DFT results

r²SCAN on HSE06 geometries run on ordered Hf0.5Zr0.5O2 in #7, titanium–aluminum complex (Ti_Hf–Al_Zr), polar orthorhombic phase, Hf and Zr in alternate (001) planes, charge 0, spin 1/2, about C1 symmetry, nucleus: Zr with 7 O at 2.03 to 2.46 Å, 2.46 Å from the atom with the most spin (remark: a lower, rearranged state exists; the isotropic part lacks core polarization; in a test radical the isotropic part was over 25% off the all-electron value) finished: b(⁹¹Zr) (axial hf coupling, A∥ = a + 2b) = -0.23 MHz
r²SCAN on HSE06 geometries run on alpha-quartz SiO2 in P3221, N on O's site next to Zr on Si's site, charge +2, spin 1/2, about C1 symmetry, nucleus: Zr with 6 O at 1.87 to 2.89 Å and 1 N at 2.17 Å, part of the defect, 2.17 Å from the atom with the most spin (remark: the isotropic part lacks core polarization; in a test radical the isotropic part was over 25% off the all-electron value) finished: b(⁹¹Zr) (axial hf coupling, A∥ = a + 2b) = -1.91 MHz